First-principles data

crystal & case & functional & remark & aluminum 2p3/2 core-electron binding energy shift (ΔCEBE) from the same level in the substrate [eV] & initial-state contribution to the Al 2p3/2 core-level shift relative to the substrate peak [eV] & Al 2p3/2 XPS shift due to final-state effects, measured from the substrate's own peak [eV] \\
\hline
clean α-Al$_2$O$_3$(0001) slab & surface Al atom (bonded to 3 O, and to N of the adsorbate; 0.4 Å above the adsorbate-free surface's top heavy atom) beside intact adsorbed benzotriazole, adsorbed at a surface density of 0.73 × 10¹⁴ per cm² & r2SCAN ΔSCF on r2SCAN+rVV10 geometries & its lab check passed, but had no case like this & -0.39 & -0.66 & 0.27 \\